Calculations on the aqueous equilibrium [Hf(OH)4(H2O)2] + C5H9NO4 ⇌ [Hf(C5H7NO4)(OH)2(H2O)2] + 2 H2O (ligand, in any protonation state: L-glutamate) with PBE0-D3(BJ)/SMD//B3LYP-D4 with 12 explicit outer waters (remark: not checked against measurements, and ωB97M-V/SMD's mean absolute error on binding constants is 2.5 log units) yield a log Keq at 25 °C of 7.1. Calculations on the aqueous equilibrium [Sb(OH)6]⁻ + C4H6O6 ⇌ [Sb(C4H4O6)(OH)4]⁻ + 2 H2O (ligand, in any protonation state: L-tartrate) with ωB97M-V/SMD//B3LYP-D4 with 12 explicit outer waters (remark: not checked against measurements, and ωB97M-V/SMD's mean absolute error on binding constants is 2.5 log units) yield a log Keq at 25 °C of 8.0 and a standard Gibbs free energy change for the reaction at 25 °C of -45.9 kJ mol⁻¹. With ωB97M-V/SMD//B3LYP-D4 with 12 explicit outer waters, we obtain for the reaction [Ge(OH)₄] + C₄H₆O₅ ⇌ [Ge(C₄H₅O₅)(OH)₃] + H₂O in aqueous solution (ligand, in any protonation state: L-malate) (remark: not checked against measurements, and ωB97M-V/SMD's mean absolute error on binding constants is 2.5 log units) a log Keq at 25 °C of 0.3 and a standard Gibbs free energy change for the reaction at 25 °C of -1.5 kJ mol⁻¹. With ωB97M-V/SMD//B3LYP-D4 with no outer waters, we obtain for the reaction [Hf(OH)₄(H₂O)₂] + C₄H₇NO₄ ⇌ [Hf(C₄H₅NO₄)(OH)₂(H₂O)₃] + H₂O in aqueous solution (ligand, in any protonation state: iminodiacetate) (remark: not checked against measurements, and ωB97M-V/SMD's mean absolute error on binding constants is 9.3 log units) a log Keq at 25 °C of 11.9 and a standard Gibbs free energy change for the reaction at 25 °C of -67.7 kJ mol⁻¹. With LC-ωPBE-D3(BJ)/SMD//B3LYP-D4 with no outer waters and a literature proton hydration energy, we obtain for the ligand exchange [Ru(OH)₄(H₂O)₂] + NO₃⁻ + H⁺ → [Ru(NO₃)(OH)₃(H₂O)₂] + H₂O in water (ligand, in any protonation state: nitrate) (remark: not checked against measurements, and ωB97M-V/SMD's mean absolute error on binding constants is 9.3 log units) a log Keq at 25 °C of 4.8. Calculations on the aqueous equilibrium [TaO(C6H4O2)(OH)2(H2O)]⁻ + C6H6O2 ⇌ [Ta(C6H4O2)2(OH)2]⁻ + 2 H2O (ligand, in any protonation state: catecholate) with r2SCAN-D4/SMD//B3LYP-D4 with 12 explicit outer waters (remark: not checked against measurements, and ωB97M-V/SMD's mean absolute error on binding constants is 2.5 log units) yield a log Keq at 25 °C of 6.8. With r2SCAN-D4/SMD//B3LYP-D4 with 12 explicit outer waters, we obtain for the reaction [Zr(OH)₄(H₂O)₂] + C₄H₄O₄ ⇌ [Zr(C₄H₂O₄)(OH)₂(H₂O)₂] + 2 H₂O in aqueous solution (ligand, in any protonation state: maleate) (remark: not checked against measurements, and ωB97M-V/SMD's mean absolute error on binding constants is 2.5 log units) a log Keq at 25 °C of 6.3. Calculations on the reaction [Ru(OH)₄(H₂O)₂] + C₂H₂O₄ ⇌ [RuO(C₂O₄)(H₂O)₃] + 2 H₂O in aqueous solution (ligand, in any protonation state: oxalate) with PBE0-D3(BJ)/SMD//B3LYP-D4 with 12 explicit outer waters (remark: not checked against measurements, and ωB97M-V/SMD's mean absolute error on binding constants is 2.5 log units) yield a log Keq at 25 °C of 9.0. With ωB97M-V/SMD//B3LYP-D4 with no outer waters, we obtain for the reaction [TeO(OH)₅]⁻(aq) + C₄H₆O₆(aq) ⇌ [Te(C₄H₃O₆)(OH)₄]⁻(aq) + 2 H₂O (ligand, in any protonation state: L-tartrate) (remark: not checked against measurements, and ωB97M-V/SMD's mean absolute error on binding constants is 9.3 log units) a log Keq at 25 °C of 8.7 and a standard Gibbs free energy change for the reaction at 25 °C of -49.9 kJ mol⁻¹. With r2SCAN-D4/SMD//B3LYP-D4 with no outer waters, we obtain for the formation of [VO₂(C₂H₅NO₂)₂(H₂O)]⁺ from [VO(C₂H₅NO₂)(OH)₂(H₂O)₂]⁺ and C₂H₅NO₂ in water with loss of 2 H₂O (ligand, in any protonation state: glycinate) (remark: not checked against measurements, and ωB97M-V/SMD's mean absolute error on binding constants is 9.3 log units) a log Keq at 25 °C of 4.0. With PBE0-D3(BJ)/SMD//B3LYP-D4 with no outer waters, we obtain for ligand exchange between [Sb(OH)₆]⁻ and C₂H₅NO₂ yielding [Sb(C₂H₄NO₂)(OH)₅]⁻ and H₂O in aqueous solution (ligand, in any protonation state: glycinate) (remark: not checked against measurements, and ωB97M-V/SMD's mean absolute error on binding constants is 9.3 log units) a log Keq at 25 °C of -1.1. With ωB97M-V/SMD//B3LYP-D4 with no outer waters, we obtain for the formation of [Ge(C₆H₅O)(OH)₃(H₂O)] from [Ge(OH)₄] and C₆H₆O in aqueous solution (ligand, in any protonation state: phenolate) (remark: not checked against measurements, and ωB97M-V/SMD's mean absolute error on binding constants is 9.3 log units) a log Keq at 25 °C of -6.7 and a standard Gibbs free energy change for the reaction at 25 °C of 38.3 kJ mol⁻¹. Calculations on [Ge(OH)₆]²⁻(aq) + C₂H₄O₃(aq) ⇌ [Ge(C₂H₂O₃)(OH)₄]²⁻(aq) + 2 H₂O (ligand, in any protonation state: glycolate) with ωB97M-V/SMD//B3LYP-D4 with 12 explicit outer waters plus a DLPNO-CCSD(T) correction found without them (remark: not checked against measurements, and ωB97M-V/SMD's mean absolute error on binding constants is 2.5 log units) yield a log Keq at 25 °C of 12.6. With DLPNO-CCSD(T)/CBS//B3LYP-D4 plus ωB97M-V/SMD solvation with no outer waters, we obtain for the aqueous equilibrium [Hf(OH)4(H2O)2] + C3H7NO3 ⇌ [Hf(C3H6NO3)(OH)3(H2O)] + 2 H2O (ligand, in any protonation state: L-serinate) (remark: not checked against measurements, and ωB97M-V/SMD's mean absolute error on binding constants is 9.3 log units) a log Keq at 25 °C of 4.0. With PBE0-D3(BJ)/SMD//B3LYP-D4 with no outer waters, we obtain for the exchange equilibrium [TiO(OH)₄]^2- + C₇H₆O₃ <=> [Ti(C₇H₄O₃)(OH)₄]^2- + H₂O in aqueous medium (ligand, in any protonation state: salicylate) (remark: not checked against measurements, and ωB97M-V/SMD's mean absolute error on binding constants is 9.3 log units) a log Keq at 25 °C of 12.5. Calculations on the aqueous equilibrium [Hf(OH)2(H2O)6]²⁺ + C7H6O3 ⇌ [Hf(C7H4O3)(H2O)6]²⁺ + 2 H2O (ligand, in any protonation state: salicylate) with ωB97M-V/SMD//B3LYP-D4 with no outer waters (remark: not checked against measurements, and ωB97M-V/SMD's mean absolute error on binding constants is 9.3 log units) yield a log Keq at 25 °C of 5.3 and a standard Gibbs free energy change for the reaction at 25 °C of -30.0 kJ mol⁻¹. Calculations on the reaction [As(C₆H₄O₂)(OH)₄]⁻(aq) + C₆H₆O₂(aq) ⇌ [As(C₆H₄O₂)₂(OH)₂]⁻(aq) + 2 H₂O (ligand, in any protonation state: catecholate) with PBE0-D3(BJ)/SMD//B3LYP-D4 with 12 explicit outer waters (remark: not checked against measurements, and ωB97M-V/SMD's mean absolute error on binding constants is 2.5 log units) yield a log Keq at 25 °C of 6.3. With ωB97M-V/SMD//B3LYP-D4 with 12 explicit outer waters, we obtain for the reaction [WO(C₆H₄O₂)(C₆H₅O₂)(OH)] + C₆H₆O₂ ⇌ [WO(C₆H₄O₂)(C₆H₅O₂)₂] + H₂O in aqueous solution (ligand, in any protonation state: catecholate) (remark: not checked against measurements, and ωB97M-V/SMD's mean absolute error on binding constants is 2.5 log units) a log Keq at 25 °C of -5.0 and a standard Gibbs free energy change for the reaction at 25 °C of 28.3 kJ mol⁻¹. Calculations on the reaction [TeO(OH)₂(H₂O)₂] + C₆H₈O₇ ⇌ [Te(C₆H₆O₇)(OH)₂(H₂O)] + 2 H₂O in aqueous solution (ligand, in any protonation state: citrate) with r2SCAN-D4/SMD//B3LYP-D4 with 12 explicit outer waters (remark: not checked against measurements, and ωB97M-V/SMD's mean absolute error on binding constants is 2.5 log units) yield a log Keq at 25 °C of 4.5. Calculations on the reaction [Zr(OH)₄(H₂O)₂] + C₅H₉NO₄ ⇌ [Zr(C₅H₈NO₄)(OH)₃(H₂O)] + 2 H₂O in aqueous solution (ligand, in any protonation state: L-glutamate) with ωB97M-V/C-PCM//B3LYP-D4 with no outer waters (remark: not checked against measurements, and ωB97M-V/SMD's mean absolute error on binding constants is 9.3 log units) yield a log Keq at 25 °C of 10.9. Calculations on the reaction [Hf(OH)₄(H₂O)₂] + C₆H₉N₃O₂ ⇌ [Hf(C₆H₈N₃O₂)(OH)₃(H₂O)] + 2 H₂O in aqueous solution (ligand, in any protonation state: L-histidinate) with r2SCAN-D4/SMD//B3LYP-D4 with no outer waters (remark: not checked against measurements, and ωB97M-V/SMD's mean absolute error on binding constants is 9.3 log units) yield a log Keq at 25 °C of 5.7. Calculations on the reaction [Pt(OH)₄(H₂O)₂] + C₆H₅N₃ ⇌ [Pt(C₆H₅N₃)(OH)₄(H₂O)] + H₂O in aqueous solution (ligand, in any protonation state: benzotriazole) with ωB97M-V/SMD//B3LYP-D4 with no outer waters (remark: not checked against measurements, and ωB97M-V/SMD's mean absolute error on binding constants is 9.3 log units) yield a log Keq at 25 °C of 6.7 and a standard Gibbs free energy change for the reaction at 25 °C of -38.1 kJ mol⁻¹. With ωB97M-V/C-PCM//B3LYP-D4 with no outer waters, we obtain for the reaction [Pt(OH)₄(H₂O)₂] + C₃H₄N₂ ⇌ [Pt(C₃H₄N₂)(OH)₄(H₂O)] + H₂O in aqueous solution (ligand, in any protonation state: imidazole) (remark: not checked against measurements, and ωB97M-V/SMD's mean absolute error on binding constants is 9.3 log units) a log Keq at 25 °C of 12.4. With ωB97M-V/C-PCM//B3LYP-D4 with no outer waters, we obtain for ligand exchange between [WO₃(OH)]⁻ and C₄H₆O₅ yielding [WO₂(C₄H₄O₅)(OH)]⁻ and H₂O in aqueous solution (ligand, in any protonation state: L-malate) (remark: not checked against measurements, and ωB97M-V/SMD's mean absolute error on binding constants is 9.3 log units) a log Keq at 25 °C of 10.5.